Simulation summary

At the r2SCAN+rVV10 level, a shorted capacitor of monoclinic (P21/c) Hf0.5Zr0.5O2 (001) between Ti-ended TiN(111) electrodes (8 cation planes thick, ordered alloy, clamped to the polar phase's lattice, twofold axis a along the polar phase's long axis, rock-salt TiN strained to fit the film, abrupt single-domain model, at the wider of its two interfaces) (remark: not checked against measurements; the film reconstructed here) shows an interface distance d from the film's terminal cations to the electrode's first atomic layer of 2.70 Å, an electrode rumpling (first atomic layer) of 0.19 Å, a Bader charge summed over the near half of the electrode, per interface area of 6.12 e/nm², an average Bader charge of the film's outermost O atoms of -1.41 e and a maximum O–cation rumpling at the film's termination (positive for O outward) of 1.68 Å.
At the r2SCAN+rVV10 level, a shorted MIM capacitor with a wurtzite AlN(0001) layer and SrVO$_{3}$(001) electrodes (VO$_{2}$ termination) (8 cation planes thick, cubic perovskite SrVO3 strained to fit the film, abrupt single-domain model, at the interface that the polarization points toward) (remark: not checked against measurements; an electrode reconstructed) shows an interface distance d from the film's terminal cations to the electrode's first atomic layer of 2.07 Å, an electrode rumpling (first atomic layer) of 1.37 Å, a Bader charge summed over the near half of the electrode, per interface area of -5.76 e/nm², an average Bader charge of the film's outermost N atoms of -2.39 e and a maximum N–cation rumpling at the film's termination (positive for N outward) of -0.46 Å.
According to r2SCAN+rVV10, a shorted capacitor of wurtzite ZnO (0001) between Ta-ended TaN(111) electrodes (8 cation planes thick, rock-salt TaN strained to fit the film, single domain, at the interface that the polarization points away from) (remark: not checked against measurements; an interface reacted) has an interface distance d from the film's terminal cations to the electrode's first atomic layer of 3.45 Å, an electrode rumpling (first atomic layer) of 0.00 Å, a Bader charge summed over the near half of the electrode, per interface area of 13.09 e/nm², an average Bader charge of the film's outermost O atoms of -1.32 e and a maximum O–cation rumpling at the film's termination (positive for O outward) of 2.38 Å.
At the r2SCAN+rVV10 level, a shorted capacitor of tetragonal (P4mm) PbTiO3 (001) between SrO-ended SrRuO3(001) electrodes (17 cation planes thick, ending in TiO2, cubic perovskite SrRuO3 strained to fit the film, abrupt single-domain model, with Al in place of all the outermost cations at its top interface, polarized toward the top interface, reached by spontaneous reversal from the opposite polarity, at the interface that the polarization points away from) (remark: not checked against measurements; the film reconstructed here) shows an interface distance d from the film's terminal cations to the electrode's first atomic layer of 2.13 Å, an electrode rumpling (first atomic layer) of 0.33 Å, a Bader charge summed over the near half of the electrode, per interface area of 3.42 e/nm², an average Bader charge of the film's outermost O atoms of -1.29 e and a maximum O–cation rumpling at the film's termination (positive for O outward) of 0.31 Å.
At the r2SCAN+rVV10 level, an orthorhombic (Pca2_1) Hf$_{0.5}$Zr$_{0.5}$O$_{2}$(001) ferroelectric capacitor with N-terminated TaN(111) electrodes at zero bias (8 cation planes thick, ordered alloy, rock-salt TaN strained to fit the film, abrupt single-domain model, polarization counted from cubic fluorite, polarity named as it started, at the interface that the polarization points toward) (remark: not checked against measurements; the film didn't stay uniform, so its phase and any polarization are only the starting ones; an electrode reconstructed; the film reconstructed here) shows an interface distance d from the film's terminal cations to the electrode's first atomic layer of 1.88 Å, an electrode rumpling (first atomic layer) of 0.35 Å, a Bader charge summed over the near half of the electrode, per interface area of -3.94 e/nm², an average Bader charge of the film's outermost O atoms of -1.27 e and a maximum O–cation rumpling at the film's termination (positive for O outward) of 0.23 Å.
According to r2SCAN+rVV10, (0001)-oriented wurtzite Al$_{0.75}$Sc$_{0.25}$N between shorted (111)-oriented copper electrodes (8 cation planes thick, ordered alloy with zigzag chains of the rarer cation, fcc Cu strained to fit the film, abrupt single-domain model, at the interface that the polarization points away from) (remark: not checked against measurements) has an interface distance d from the film's terminal cations to the electrode's first atomic layer of 2.49 Å, an electrode rumpling (first atomic layer) of 0.32 Å, a Bader charge summed over the near half of the electrode, per interface area of 2.80 e/nm², an average Bader charge of the film's outermost N atoms of -2.00 e and a maximum N–cation rumpling at the film's termination (positive for N outward) of 0.67 Å.
At the r2SCAN+rVV10 level, a shorted FeCAP made of (111)-oriented Pca21 Hf$_{0.5}$Zr$_{0.5}$O$_{2}$ and Ru(0001) electrodes (6 cation planes thick, ordered alloy, at -1% biaxial strain, hcp Ru strained to fit the film, abrupt single-domain model, polarization counted from cubic fluorite, at the interface that the polarization points toward) (remark: not checked against measurements) shows an interface distance d from the film's terminal cations to the electrode's first atomic layer of 2.82 Å, an electrode rumpling (first atomic layer) of 0.16 Å, a Bader charge summed over the near half of the electrode, per interface area of -0.80 e/nm², an average Bader charge of the film's outermost O atoms of -1.28 e and a maximum O–cation rumpling at the film's termination (positive for O outward) of 0.81 Å.
At the r2SCAN+rVV10 level, a shorted capacitor of wurtzite Al0.67Sc0.33N (0001) between Mo(110) electrodes (10 cation planes thick, ordered alloy with zigzag chains of the rarer cation, bcc Mo strained to fit the film, abrupt single-domain model, at the interface that the polarization points away from) (remark: not checked against measurements) shows an interface distance d from the film's terminal cations to the electrode's first atomic layer of 2.55 Å, an electrode rumpling (first atomic layer) of 0.28 Å, a Bader charge summed over the near half of the electrode, per interface area of 3.39 e/nm², an average Bader charge of the film's outermost N atoms of -2.02 e and a maximum N–cation rumpling at the film's termination (positive for N outward) of 0.86 Å.
According to r2SCAN+rVV10, a shorted capacitor of wurtzite Al0.67Sc0.33N (0001) between N-ended HfN(111) electrodes (8 cation planes thick, ordered alloy with zigzag chains of the rarer cation, rock-salt HfN strained to fit the film, abrupt single-domain model, at the interface that the polarization points away from) (remark: not checked against measurements; an electrode reconstructed) has an interface distance d from the film's terminal cations to the electrode's first atomic layer of 3.28 Å, an electrode rumpling (first atomic layer) of 0.33 Å, a Bader charge summed over the near half of the electrode, per interface area of 3.28 e/nm², an average Bader charge of the film's outermost N atoms of -2.10 e and a maximum N–cation rumpling at the film's termination (positive for N outward) of 0.68 Å.
At the r2SCAN+rVV10 level, a short-circuited CoSi$_{2}$(111)/Hf$_{0.5}$Zr$_{0.5}$O$_{2}$(111)/CoSi$_{2}$(111) capacitor with a ferroelectric Pca2_1 film and Si-terminated electrodes (6 cation planes thick, ordered alloy, fluorite-type CoSi2 strained to fit the film, abrupt single-domain model, polarization counted from cubic fluorite, at the interface that the polarization points toward) (remark: not checked against measurements) shows an interface distance d from the film's terminal cations to the electrode's first atomic layer of 2.52 Å, an electrode rumpling (first atomic layer) of 0.23 Å, a Bader charge summed over the near half of the electrode, per interface area of 0.52 e/nm², an average Bader charge of the film's outermost O atoms of -1.41 e and a maximum O–cation rumpling at the film's termination (positive for O outward) of 0.88 Å.
According to r2SCAN+rVV10, a shorted capacitor of wurtzite Al0.75Y0.25N (0001) between Si-ended NiSi2(111) electrodes (8 cation planes thick, ordered alloy with zigzag chains of the rarer cation, fluorite-type NiSi2 strained to fit the film, abrupt single-domain model, at the interface that the polarization points away from) (remark: not checked against measurements) has an interface distance d from the film's terminal cations to the electrode's first atomic layer of 2.44 Å, an electrode rumpling (first atomic layer) of 0.09 Å, a Bader charge summed over the near half of the electrode, per interface area of 4.72 e/nm², an average Bader charge of the film's outermost N atoms of -2.24 e and a maximum N–cation rumpling at the film's termination (positive for N outward) of 0.82 Å.
At the r2SCAN+rVV10 level, a shorted FeCAP made of (001)-oriented Pca21 Hf$_{0.5}$Zr$_{0.5}$O$_{2}$ and Mo(110) electrodes (8 cation planes thick, ordered alloy, bcc Mo strained to fit the film, single domain, polarization counted from cubic fluorite, with Si in place of all the outermost cations at its top interface, polarized toward the top interface, at the interface that the polarization points toward) (remark: not checked against measurements; an interface reacted; the film reconstructed here) shows an interface distance d from the film's terminal cations to the electrode's first atomic layer of 2.37 Å, an electrode rumpling (first atomic layer) of 0.36 Å, a Bader charge summed over the near half of the electrode, per interface area of 4.70 e/nm², an average Bader charge of the film's outermost O atoms of -1.37 e and a maximum O–cation rumpling at the film's termination (positive for O outward) of 1.23 Å.